{"compound": "orthorhombic As3 In4 N1", "space_group": "Cmmm", "method": "PET-OMAD-S (machine-learned potential)", "enthalpy of formation [eV per atom]": 0.17}
{"compound": "rhombohedral Co1 Ni3 Si10 Ti1", "space_group": "R3m", "method": "PET-OMat-S (machine-learned potential)", "enthalpy of formation [eV per atom]": -0.36}
{"compound": "monoclinic Co1 Li7 Mn4 O12", "space_group": "C2", "method": "DFT (r2SCAN)", "remark": "not the ground state", "enthalpy of formation [eV per atom]": -2.18}
{"compound": "orthorhombic Na2 Ni1 O2", "space_group": "Immm", "method": "vdW-DF-cx", "enthalpy of formation [eV per atom]": -1.30}
{"compound": "monoclinic Ga2 In2 P3 Sb1", "space_group": "Cm", "method": "DFT (PBE)", "enthalpy of formation [eV per atom]": -0.23}
{"compound": "Ge1 S4 Sb2", "system": "two-dimensional crystal", "method": "MACE-MPA-0 (machine-learned potential)", "enthalpy of formation [eV per atom]": -0.19}
{"compound": "trigonal Al1 As2 B2 P1", "space_group": "P3m1", "method": "DFT (r2SCAN)", "enthalpy of formation [eV per atom]": -0.19}
{"compound": "Ni3Au3Sn2", "space_group": "Pmm2", "method": "optB88-vdW", "enthalpy of formation [eV per atom]": 0.10}